film of P6$_3$/mmc Ti$_3$SiC$_2$(0001) on Cmcm CrB(111); r²SCAN+rVV10; ideal work of separation: 5.58 J m⁻²; shortest film–substrate distance: 2.20 angstrom; ΔΦ (film relative to the substrate): -0.274 eV
CoAl(110) coating on rhombohedral perovskite-type LaAlO$_3$(10$\bar{1}$0); r²SCAN+rVV10; film–substrate separation: 1.81 angstrom
W(100)/single-layer MoTe$_2$; r²SCAN+rVV10 (remark: the sheet didn't stay whole); unrelaxed work of adhesion: 2.21 J m⁻²; vertical separation d$_z$ at the interface: 2.40 angstrom; WF of the contact: 4.21 eV; vacuum level shift on adding the 2D layer: 0.0886 eV
film of Fm$\bar{3}$m Au(111) on R$\bar{3}$m B$_6$P(0001); r²SCAN+rVV10; shortest film–substrate distance: 2.12 angstrom; interfacial dipole shift: -0.183 eV
Pnma CaMnO3(100) on P21/m ZrS3(001); r²SCAN+rVV10; ideal work of separation: 0.413 J m⁻²; shortest film–substrate distance: 3.11 angstrom; interfacial dipole shift: 0.316 eV
InAlSb (In content 75%)/InSb, pseudomorphic on InSb(001); HSE06 + SOC; CBO (second layer − the first layer): -0.256 eV; VBO (first layer − the second layer): -0.0534 eV; calculated energy gap of the first layer: 0.387 eV; calculated energy gap of the second layer: 0.0771 eV
I4/mmm NbPd3(112) on P-6m2 WC(11-20); r²SCAN+rVV10; ideal work of separation: 4.95 J m⁻²; shortest film–substrate distance: 2.28 angstrom; ΔΦ (film relative to the substrate): 0.0738 eV
I4/mcm CoSn2(100) on P63/mmc MoS2(0001); r²SCAN+rVV10; shortest film–substrate distance: 3.02 angstrom; interfacial dipole shift: -0.369 eV
Fm-3m Au(111) on R-3c NdAlO3(0001), fit 4; r²SCAN+rVV10 (remark: this method failed a lab check: work of separation); ideal work of separation: 0.670 J m⁻²
ZrSi$_2$ on a CdS(0001) substrate; r²SCAN with HSE06 band edges (remark: this method failed a lab check: a barrier's change between two contacts on one III–V crystal; this method failed a lab check: a barrier's change between two nitrides or other such compounds on Si or Ge); barrier height Φ$_{Bn}$: -0.159 eV; barrier height Φ$_{Bp}$: 2.32 eV
film of P6$_3$/mmc Ru(10$\bar{1}$0) on P3$_1$21 B$_2$O$_3$(01$\bar{1}$1); r²SCAN+rVV10; shortest film–substrate distance: 2.11 angstrom; interfacial dipole shift: 0.477 eV
Fd$\bar{3}$m HfW$_2$(110)/P6$_3$mc AlN(11$\bar{2}$0) interface; r²SCAN+rVV10 with HSE06 band edges (remark: this method failed a lab check: a barrier's change between two metals on one substrate); barrier height Φ$_{Bn}$: 2.51 eV; barrier height Φ$_{Bp}$: 3.14 eV